Calculated properties

one additional Ar atom incorporated in an amorphous Ti<sub>35</sub>Al<sub>15</sub>N<sub>50</sub> matrix, mean across simulation boxes, uncorrected for zero-point motion by PBEsol on rescaled r²SCAN geometries (remark: not checked against measurements; a site's energy may be too low, if the glass itself settled; a cell of the glass isn't fully settled; the settled glass's own saddles weren't calculated, which makes the barrier unsure; a most stable site has a host atom moved to another place, and a lower one may have been missed; an unconverged hop may be higher; the glass itself settled at a site, which makes this unsure; for H in metallic glasses such barriers are mostly above the measured ones; a learned potential made the glass) -> diffusion energy barrier 4.87 eV
one additional N atom incorporated in an amorphous W<sub>64</sub>B<sub>20</sub>N<sub>16</sub> matrix, one simulation box, energy maximum along the lowest-barrier percolating route, surrounded by W at 1.98, 2.00 and 2.12 Å, before zero-point correction by r2SCAN (remark: not checked against measurements; a cell of the glass isn't fully settled; the settled glass's own saddles weren't calculated, which makes the barrier unsure; a most stable site has a host atom moved to another place, and a lower one may have been missed; exchange with the host's own atoms wasn't searched, and may be easier; for H in metallic glasses such barriers are mostly above the measured ones; a learned potential made the glass) -> diffusion energy barrier 2.41 eV
one additional Ar atom incorporated in an amorphous MoN matrix, in one cell, at the highest saddle of the easiest endless path, with nearby atoms Mo 2.30, N 2.39, N 2.42, Mo 2.50, N 2.51 Å away, without zero-point energy by PBEsol on rescaled r²SCAN geometries (remark: not checked against measurements; the glass itself settled at a site, which makes this unsure; a saddle's energy may be too low, if the glass itself settled; a most stable site has a host atom moved to another place, and a lower one may have been missed; for H in metallic glasses such barriers are mostly above the measured ones; a learned potential made the glass) -> diffusion energy barrier 4.87 eV
one additional S atom incorporated in an amorphous TiN matrix, in one cell, at the highest saddle of the easiest endless path, with nearby atoms N 1.66, Ti 2.29, Ti 2.35, Ti 2.47, Ti 2.82 Å away, without zero-point energy by r2SCAN (remark: not checked against measurements; a site's energy may be too low, if the glass itself settled; a most stable site has a host atom moved to another place, and a lower one may have been missed; one hop may have a higher saddle; for H in metallic glasses such barriers are mostly above the measured ones; a learned potential made the glass) -> diffusion energy barrier 5.54 eV
one additional O atom incorporated in an amorphous Ni<sub>50</sub>Ta<sub>50</sub> matrix, mean across simulation boxes, uncorrected for zero-point motion by RPBE on rescaled r²SCAN geometries (remark: not checked against measurements; the glass itself settled at a site, which makes this unsure; a most stable site has a host atom moved to another place, and a lower one may have been missed; for H in metallic glasses such barriers are mostly above the measured ones; a learned potential made the glass) -> diffusion energy barrier 1.89 eV
one additional C atom incorporated in an amorphous Ti<sub>35</sub>Al<sub>15</sub>N<sub>50</sub> matrix, in a single cell, at the maximum saddle of the easiest endless path, nearby N 1.81, Ti 2.00, Ti 2.02, Ti 2.06, Ti 2.19, Ti 2.24 Å, excluding zero-point vibrations by RPBE on rescaled r²SCAN geometries (remark: not checked against measurements; a site's energy may be too low, if the glass itself settled; a most stable site has a host atom moved to another place, and a lower one may have been missed; an unconverged hop may be higher; for H in metallic glasses such barriers are mostly above the measured ones; a learned potential made the glass) -> diffusion energy barrier 3.22 eV
an extra Ar atom in amorphous Ta4N5, mean over cells, without zero-point energy by PBEsol on rescaled r²SCAN geometries (remark: not checked against measurements; a cell of the glass isn't fully settled; the settled glass's own saddles weren't calculated, which makes the barrier unsure; a most stable site has a host atom moved to another place, and a lower one may have been missed; leaves out a cell with no converged saddle; for H in metallic glasses such barriers are mostly above the measured ones; a learned potential made the glass) -> diffusion energy barrier 4.99 eV
one additional Br atom incorporated in an amorphous Ti<sub>35</sub>Si<sub>22</sub>N<sub>43</sub> matrix, mean across simulation boxes, uncorrected for zero-point motion by PBEsol on rescaled r²SCAN geometries (remark: not checked against measurements; a site's energy may be too low, if the glass itself settled; a saddle's energy may be too low, if the glass itself settled; a most stable site has a host atom moved to another place, and a lower one may have been missed; leaves out a cell with no converged saddle; for H in metallic glasses such barriers are mostly above the measured ones; a learned potential made the glass) -> diffusion energy barrier 4.85 eV
one additional C atom incorporated in an amorphous W<sub>4</sub>N matrix, in one cell, at the highest saddle of the easiest endless path, with nearby atoms W 1.94, W 1.96, W 2.22, W 2.28, W 2.30 Å away, without zero-point energy by RPBE on rescaled r²SCAN geometries (remark: not checked against measurements; the glass itself settled at a site, which makes this unsure; a cell of the glass isn't fully settled; the settled glass's own saddles weren't calculated, which makes the barrier unsure; a most stable site has a host atom moved to another place, and a lower one may have been missed; for H in metallic glasses such barriers are mostly above the measured ones; a learned potential made the glass) -> diffusion energy barrier 2.35 eV
one additional O atom incorporated in an amorphous Ni<sub>55</sub>W<sub>45</sub> matrix, mean across simulation boxes, uncorrected for zero-point motion by r2SCAN (remark: not checked against measurements; the glass itself settled at a site, which makes this unsure; a cell of the glass isn't fully settled; the settled glass's own saddles weren't calculated, which makes the barrier unsure; a most stable site has a host atom moved to another place, and a lower one may have been missed; for H in metallic glasses such barriers are mostly above the measured ones; a learned potential made the glass) -> diffusion energy barrier 1.93 eV
an extra S atom in amorphous Ti37Al27C36, mean over cells, without zero-point energy by RPBE on rescaled r²SCAN geometries (remark: not checked against measurements; a site's energy may be too low, if the glass itself settled; a cell of the glass isn't fully settled; the settled glass's own saddles weren't calculated, which makes the barrier unsure; a most stable site has a host atom moved to another place, and a lower one may have been missed; the glass itself settled at a site, which makes this unsure; for H in metallic glasses such barriers are mostly above the measured ones; a learned potential made the glass) -> diffusion energy barrier 2.03 eV
one additional O atom incorporated in an amorphous Ti<sub>42</sub>Si<sub>8</sub>N<sub>50</sub> matrix, mean across simulation boxes, uncorrected for zero-point motion by RPBE on rescaled r²SCAN geometries (remark: not checked against measurements; the glass itself settled at a site, which makes this unsure; a saddle's energy may be too low, if the glass itself settled; a most stable site has a host atom moved to another place, and a lower one may have been missed; for H in metallic glasses such barriers are mostly above the measured ones; a learned potential made the glass) -> diffusion energy barrier 2.92 eV